DFT results

Task: estimate the DFT (PBEsol) result for B2 RuAl (space group Pm-3m).
Answer: formation energy -0.62 eV per atom
In experiments on it, the formation enthalpy is -120 kJ/mol.

Q: What does RPBE give for neutral V_Ba (16-fold site) in potassium barium silicide K2BaSi4 (space group Ima2, orthorhombic) (relative to the pure elements, supercell of 28 atoms) (remark: doubtful: it includes the strain energy of another functional's geometry)?
A: The formation energy is 2.39 eV.

Q: What does SevenNet-l3i5 (machine-learned potential) give for intermetallic TiVMnFe (space group P4mm, tetragonal)?
A: The shear modulus (Hill average) is 37.36 GPa, the Young's modulus (Hill average) is 105.1 GPa, the elastic constant C11 is 273.3 GPa, the elastic constant C12 is 153.2 GPa, the elastic constant C13 is 135.6 GPa and the elastic constant C33 is 299.2 GPa.

Q: What does PET-OMat-S (machine-learned potential) give for the (100) surface plane of lithium silver bromide LiAg2Br3 (space group Cmmm, orthorhombic) (d_slab = 8.4 Å)?
A: The surface energy is 0.10 J/m².

Task: estimate the MACE-MPA-0 (machine-learned potential) result for LaLuTaAsO8 (space group Cm, monoclinic).
Answer: bulk modulus 157 GPa

Q: What does DFT-LDA give for Ta substituting for Sn in SnGeSSe3 (space group P3m1) (under -1.6% of biaxial strain in the (0001) plane, 1 in 4) (remark: doubtful: it includes the strain energy of another functional's geometry)?
A: The substitution energy is -1.37 eV.

Task: estimate the PET-OMat-S+D3(BJ) (machine-learned potential) result for a sheet of tungsten(IV) sulfide (space group P63/mmc, hexagonal) (thickness of 4 layers).
Answer: cleavage energy 0.55 J/m²

Q: What does r2SCAN meta-GGA give for the (110) intermetallic Ti3Pd5 surface (space group P4/mmm, tetragonal) (d_slab = 4.7 Å)?
A: The density of states within about 0.2 eV of the Fermi level is 0.939 states/eV per atom.

Q: What does HSE06@PBE give for a sheet of ordered Hf0.5Zr0.5SSe (space group Cm, monoclinic) (thickness of 2 layers)?
A: The ionization potential is 6.29 eV.

Task: estimate the DFT (PBE) result for N_O in strontium copper oxide SrCu2O2 (space group I41/amd, tetragonal) (x_N = 12.5%).
Answer: net spin moment of the cell 1 μB and largest spin moment on one atom 0.255 μB

Task: estimate the DFT (PBE) result for Cd3Sb2P4 (space group P-43m, cubic).
Answer: volume 27.1 Å³ per atom

Task: estimate the DFT (PBE) result for P_Ge in germanium (1 of 54 replaced).
Answer: lattice constant a 5.768 Å, mean distance from the doped site to its 4 nearest neighbours 2.472 Å and change in volume per atom 0.211 %

Task: estimate the DFT (PBE) result for Hf2ZrCN2 (space group P3m1, trigonal).
Answer: density of states within about 0.4 eV of the Fermi level 0.274 states/eV per atom

Q: What does PBE+D3(BJ) give for neutral V_In (site 1 of 2) in indium aluminum antimonide InAl2Sb3 (space group P1, triclinic) (relative to the pure elements, supercell of 24 atoms) (remark: doubtful: it includes the strain energy of another functional's geometry)?
A: The formation energy is 2.33 eV.

Task: estimate the DFT (PBE) result for the (11-20) surface of NiAs-type CrTe (space group P63/mmc) (8.1 Å film).
Answer: work function 4.23 eV

Task: estimate the DFT (PBEsol) result for Ge7C (space group P-3m1, trigonal).
Answer: lattice constant a 3.829 Å and lattice constant c 25.37 Å

Q: What does DFT (PBE) give for the (11-20) surface of Cd2SSe (space group R-3m) (4.0 Å film)?
A: The mean distance to the nearest neighbour is 2.539 Å, the distance between the film's outermost nuclei is 2.532 Å and the shortest distance between two atoms is 2.512 Å.

Task: estimate the DFT (PBE) result for the (11-20) LiNbO3-type lithium metatantalate surface (d_slab = 7.8 Å).
Answer: ionization potential 7.01 eV

Task: estimate the DFT (PBE) result for the (110) intermetallic Fe2CoNi surface (space group P4/mmm, tetragonal) (d_slab = 4.1 Å).
Answer: surface energy 1.91 J/m²

Task: estimate the DFT (PBE) result for ordered Ta0.5Nb0.5B2 (space group Immm, orthorhombic).
Answer: volume 9.3 Å³ per atom

Task: estimate the r2SCAN meta-GGA result for C_N (next to 1 Al, 1 Ga and 2 In) in indium gallium aluminum nitride InGa2Al3N6 (space group Cm, monoclinic) (1 of 18 replaced).
Answer: largest spin moment on one atom 0.316 μB

Q: What does DFT (PBEsol) give for the (11-20) ordered ZnS0.5Te0.5 surface (space group R3m, rhombohedral) (d_slab = 4.0 Å)?
A: The surface energy is 0.24 J/m².

Q: What does DFT-LDA give for SnPbSi4C3Ge3 (space group Cm, monoclinic) (remark: doubtful: it includes the strain energy of another functional's geometry)?
A: The energy of mixing from Sn2Si4C3Ge3 and Pb2Si4C3Ge3 in the Cm structure is 41.69 meV/atom.

Task: estimate the AM05 result for S_B (site 1 of 2) in yttrium scandium boride YSc3B8 (space group P6/mmm, hexagonal) (1 of 16 replaced).
Answer: density of states within about 0.4 eV of the Fermi level 0.282 states/eV per atom

Task: estimate the revPBE result for a sheet of ordered In0.5Ga0.5S0.5Se0.5 (space group R3m, rhombohedral) (1 layer thick).
Answer: electron affinity 4.34 eV

Q: What does DFT (PBEsol) give for the (10-11) dibarium nitride surface (space group R-3m, rhombohedral) (d_slab = 13.4 Å)?
A: The density of states within about 0.2 eV of the Fermi level is 0.568 states/eV per atom.

Q: What does PET-OMat-S (machine-learned potential) give for ordered Si0.5Ge0.1Sn0.4 (space group R3m, rhombohedral)?
A: The formation energy is 0.13 eV per atom.

Q: What does DFT (PBEsol) give for the (0001) ordered Hf0.25Zr0.75 surface (space group P63/mmc, hexagonal) (d_slab = 5.1 Å)?
A: The mean distance to the nearest neighbour is 2.906 Å, the distance between the film's outermost nuclei is 2.337 Å and the shortest distance between two atoms is 2.906 Å.

Task: estimate the DFT-LDA result for Nb_W (site 1 of 2) in ordered W0.5Mo0.5S1.5Se0.5 (space group P3m1, trigonal) (x_Nb = 16.7%) (remark: doubtful).
Answer: net spin moment of the cell 0.000 μB and largest spin moment on one atom 0.000 μB

Task: estimate the GLLB-SC result for the (11-20) ordered Ga0.5Al0.5As surface (space group P3m1, trigonal) (d_slab = 8.0 Å).
Answer: theoretical band gap 2.49 eV

Task: estimate the rev-vdW-DF2 result for a sheet of NiIBr (space group R3m, rhombohedral) (thickness of 2 layers).
Answer: net magnetic moment 0.66 μB per atom

Task: estimate the DFT (PBE) result for the (11-20) surface plane of indium aluminum antimonide In2AlSb3 (space group P3m1, trigonal) (d_slab = 9.0 Å) (remark: doubtful: it includes the strain energy of another functional's geometry).
Answer: surface energy 0.35 J/m²